Simulation summary

Crystal & Case & Theory & Remark & Result \\
\hline
V_C near the interface of SiO$_2$ on the polar faces of 4H-SiC & site bound to 4 Si in 4H-SiC, 6.4 Å from interface 1, where its (0001) silicon face meets SiO$_2$ & HISS & one site in one model; the same calculation in HSE06 missed its lab check & effective correlation energy U (charge +1) 0.07 eV; effective correlation energy U (charge 0) 1.14 eV; effective correlation energy U (charge -1) 0.06 eV \\
O vacancy near the interface of monoclinic HfO$_2$(001) on amorphous SiO$_2$ & 0.2 Å into the monoclinic HfO2 from interface 1, at a site bonded to 2 Hf + 1 Si & TASK & one site in one model; the same calculation in HSE06 missed its lab check & effective correlation energy U (charge 0) 2.44 eV; effective correlation energy U (charge -1) 0.70 eV \\
interstitial oxygen in amorphous indium gallium zinc oxide (In:Ga:Zn = 1:1:4) & at a site where it rests at charge 0 as a peroxide ion, with O bonded to Zn at 2.03 Å, Zn at 2.10 Å, Zn at 2.11 Å, and O bonded to Zn at 1.96 Å, In at 2.26 Å & r²SCAN & a learned potential made the glass; not checked against measurements, and a related check on crystals missed; a single hole may be bound too weakly; one site in one model & effective correlation energy U -0.26 eV \\
O_i in low-density a-InGaZnO$_4$ (ρ = 4.75 g/cm³) & at a site where it rests at charge 0 as a peroxide ion, with O bonded to Zn at 1.96 Å, Ga at 2.13 Å, and O bonded to Zn at 2.02 Å, In at 2.16 Å & r²SCAN & a learned potential made the glass; not checked against measurements, and a related check on crystals missed; a single hole may be bound too weakly; one site in one model & effective correlation energy U 0.61 eV \\
molecular O$_2$ interstitial defect in amorphous GaZnO (Ga/Zn = 1/2) & next to a void, where at charge 0 it settles as molecular O$_2$ in the triplet state, both O atoms lacking bonds to metal cations & DD-PBE0 & a learned potential made the glass; not checked against measurements, and a related check on crystals missed; one site in one model & effective correlation energy U -0.12 eV \\
molecular O$_2$ interstitial defect in amorphous GaZnO (Ga/Zn = 1/5) & site bordering a void, molecular O$_2$ with S = 1 for q = 0, O–Zn bond length 2.40 Å, other O without metal bonds & r²SCAN & a learned potential made the glass; not checked against measurements, and a related check on crystals missed; one site in one model & effective correlation energy U 0.31 eV \\
N on O's site in amorphous In-Ga oxide (In:Ga = 2:1) & at an O site originally bonded to Ga at 1.92 Å, Ga at 1.94 Å, In at 2.06 Å & DD-PBE0 & a learned potential made the glass; not checked against measurements, and a related check on crystals missed; a single hole may be bound too weakly; one site in one model & effective correlation energy U -0.36 eV \\
interstitial H near the interface of orthorhombic Hf0.5Zr0.5O2(100) on amorphous SiO2 & 4.1 Å into the orthorhombic Hf0.5Zr0.5O2 from interface 2, bonded to 1 O at charge +1, bonded to 1 Hf + 2 Zr at charge -1 & r²SCAN & one site in one model; the H stays a proton, with its electrons on the stack's own atoms; its depth differs with its charge; the same calculation in HSE06 missed its lab check & effective correlation energy U (charge 0) -3.19 eV \\
an interstitial O2 molecule in amorphous In-Ga-Zn oxide (In:Ga:Zn = 5:1:6) & at a site beside a void where it rests at charge 0 as a triplet O2 molecule, with O bonded to Zn at 2.27 Å, and O bonded to no metal & DD-PBE0 & a learned potential made the glass; not checked against measurements, and a related check on crystals missed; one site in one model & effective correlation energy U 0.30 eV \\
interstitial oxygen in amorphous indium gallium zinc oxide (In:Ga:Zn = 2:3:1) & at a site where it rests at charge 0 as a peroxide ion, with O bonded to Ga at 2.06 Å, Ga at 2.24 Å, In at 2.28 Å, and O bonded to In at 2.19 Å, In at 2.45 Å & HISS & a learned potential made the glass; not checked against measurements, and a related check on crystals missed; a single hole may be bound too weakly; one site in one model & effective correlation energy U -0.65 eV \\
N-vacancy defect near the interface between Si$_3$N$_4$ and Si(111) & interface 2, depth 1.2 Å into a-Si$_3$N$_4$, 3 silicon neighbors & HISS & one site in one model; the same calculation in HSE06 missed its lab check & effective correlation energy U (charge 0) 0.56 eV \\
interstitial oxygen near the interface between amorphous Al$_2$O$_3$ and the underlying amorphous InGaZn$_4$O$_7$ & 0.3 Å into the amorphous Al2O3 from interface 2, bonded to 1 Al + 1 O at charge 0, bonded to 2 Al + 1 Ga at charge -2 & HSE & one site in one model; not converged with the cell's size; this method missed its lab check & effective correlation energy U (charge -1) -0.41 eV \\
Si4O5N2 on Si(001) & Si dangling bond (backed by three Si, a centre of the Pb family) near the interface, 0.9 Å into the Si from interface 1 & HISS & one site in one model; the same calculation in HSE06 failed its lab check & effective correlation energy U (charge 0) 1.49 eV \\
interstitial O$_2$ molecule in amorphous In-Ga-Zn oxide (In:Ga:Zn = 5:1:3) & site next to a void, relaxing at q = 0 to triplet O$_2$ with one O–In bond of 2.59 Å and no metal bond on the other O & HISS & a learned potential made the glass; not checked against measurements, and a related check on crystals missed; one site in one model & effective correlation energy U 0.54 eV \\
interstitial O$_2$ molecule in amorphous In-Ga-Zn oxide (In:Ga:Zn = 1:3:6) & site bordering a void, molecular O$_2$ with S = 1 for q = 0, O–Zn bond length 2.43 Å, other O without metal bonds & HSE06 (relaxed in HSE06) & a learned potential made the glass; not checked against measurements, and a related check on crystals missed; one site in one model & effective correlation energy U 0.63 eV \\
oxygen interstitial defect in a-Ga-Zn-O, Ga/Zn = 5/1 & site that forms a peroxide in charge state 0, with one O bonded to Ga at 2.00 Å and Zn at 2.32 Å and the other to Ga at 1.89 and 1.93 Å & HSE06 (relaxed in HSE06) & a learned potential made the glass; not checked against measurements, and a related check on crystals missed; one site in one model & effective correlation energy U -1.14 eV \\
interstitial H atom near the interface of Al$_2$O$_3$ with GaN(0001) & 0.8 Å into GaN from interface 2, N face (000$\bar{1}$) of GaN against Al$_2$O$_3$, bonded to 1 N at charge +1 and to 3 Al at charge -1 & HISS & one site in one model; the H stays a proton, with its electrons on the stack's own atoms; its depth differs with its charge; the same calculation in HSE06 missed its lab check & effective correlation energy U (charge 0) -3.38 eV \\
interstitial H near the interface of HfO2 on Si(001) & 0.3 Å into the Si from interface 1, the upper (001) face of Si against HfO2, bonded to 1 O at charge +1, bonded to 2 Hf at charge -1 & HSE & one site in one model; a lower state of another sort isn't counted; its depth differs with its charge; this method missed its lab check & effective correlation energy U (charge 0) -3.31 eV \\
self-trapped hole center in the peroxide configuration (q = +2) in amorphous In-Ga-Zn oxide (3:1:1 cation ratio) & localized within a few Å of a VBM O site, initially with d(O–Zn) = 1.93 Å and d(O–In) = 2.15, 2.22, 2.26 Å & HISS & a learned potential made the glass; not checked against measurements, and a related check on crystals missed; a single hole may be bound too weakly; one site in one model; includes a lasting rearrangement of the glass & effective correlation energy U -1.78 eV \\
near-interfacial oxygen vacancy in the SiO$_2$/GaN(1$\bar{1}$00) system & 0.7 Å from interface 2 in a-SiO$_2$, coordinated by 1 Ga and 1 Si & TASK & one site in one model; not converged with the cell's size; the same calculation in HSE06 missed its lab check & effective correlation energy U (charge +1) -0.48 eV \\
hydrogen interstitial (H_i) in the vicinity of the Si(001)–SiO$_2$ interface (structural model 3) & d = 8.3 Å into Si from interface 1, 2-fold Si coordination for q = +1, 1-fold for q = -1 & HSE & one site in one model; this method missed its lab check & effective correlation energy U (charge 0) -0.21 eV \\
O-site N in amorphous In-Ga mixed oxide ([In]:[Ga] = 3:1) & at the oxygen site bound to gallium at 1.93 and 1.93 Å and to indium at 2.13 Å before defect formation & r²SCAN & a learned potential made the glass; not checked against measurements, and a related check on crystals missed; a single hole may be bound too weakly; one site in one model & effective correlation energy U -0.46 eV \\
N3≡Si• dangling bond near the Si$_3$N$_4$/Al$_{0.25}$Ga$_{0.75}$N polar-face interfaces & interface 2 between Al$_{0.25}$Ga$_{0.75}$N (N face, (000$\bar{1}$)) and amorphous Si$_3$N$_4$, 5.1 Å into the Si$_3$N$_4$ & r²SCAN & one site in one model; the same calculation in HSE06 missed its lab check & effective correlation energy U (charge 0) 1.43 eV \\
interstitial O$_2$ molecule in amorphous In-Ga-Zn oxide (In:Ga:Zn = 2:1:2) & site next to a void, relaxing at q = 0 to triplet O$_2$ with one O–Zn bond of 2.44 Å and no metal bond on the other O & r²SCAN & a learned potential made the glass; not checked against measurements, and a related check on crystals missed; one site in one model; includes a lasting rearrangement of the glass; in a larger cell the conduction band may take its electrons & effective correlation energy U 0.47 eV \\
interstitial H near the interface of amorphous Al2O3 on amorphous InGaZnO4 & 2.1 Å into the amorphous InGaZnO4 from interface 1, bonded to 1 O at charge +1, bonded to 1 Zn at charge -1 & HSE & one site in one model; this method missed its lab check & effective correlation energy U (charge 0) -4.36 eV \\
oxygen interstitial defect in a-In-Zn-O, In/Zn = 5/1 & peroxide dumbbell when relaxed at charge 0, O–In bonds of 2.13/2.21 Å at one end and 2.14/2.33/2.63 Å at the other & HSE & a learned potential made the glass; not checked against measurements, and a related check on crystals missed; a single hole may be bound too weakly; one site in one model & effective correlation energy U -0.99 eV \\
interstitial H near the interface of ZrO$_2$/SiO$_2$ on Si(001) & 6.5 Å into Si from interface 1, upper Si(001)/SiO$_2$ interface, 2 Si bonds at q = +1, 1 Si bonds at q = -1 & TASK & one site in one model; its depth differs with its charge; the same calculation in HSE06 missed its lab check & effective correlation energy U (charge 0) -0.10 eV \\
near-interface V_O, SiO$_2$ on Si-strained Si$_{0.5}$Ge$_{0.5}$(001) & interface 1, depth 2.7 Å into a-SiO$_2$, 2 silicon neighbors & HISS & one site in one model; not converged with the cell's size; the same calculation in HSE06 missed its lab check & effective correlation energy U (charge +1) -2.43 eV \\
N on O's site in amorphous Ga2O3 & at an O site originally bonded to Ga at 1.83 Å, Ga at 1.91 Å, Ga at 1.92 Å & HSE & a learned potential made the glass; not checked against measurements, and a related check on crystals missed; a single hole may be bound too weakly; one site in one model & effective correlation energy U 0.69 eV \\
N_O defect in a-In-Ga-Zn-O with a cation ratio of In:Ga:Zn = 2:1:3 & at the oxygen site bound to zinc at 1.88 and 1.92 Å and to indium at 2.04 Å before defect formation & HISS & a learned potential made the glass; not checked against measurements, and a related check on crystals missed; a single hole may be bound too weakly; one site in one model; includes a lasting rearrangement of the glass & effective correlation energy U -0.02 eV \\
O-site N in amorphous In-Zn mixed oxide ([In]:[Zn] = 1:2) & at an O position whose bonds measured 1.95 and 2.03 Å to Zn and 2.12 and 2.51 Å to In before the defect was created & HISS & a learned potential made the glass; not checked against measurements, and a related check on crystals missed; a single hole may be bound too weakly; one site in one model; includes a lasting rearrangement of the glass & effective correlation energy U 0.68 eV \\
an interstitial O2 molecule in amorphous In-Ga-Zn oxide (In:Ga:Zn = 3:2:1) & mean over sites beside voids & DD-PBE0 & a learned potential made the glass; not checked against measurements, and a related check on crystals missed & effective correlation energy U 0.27 eV \\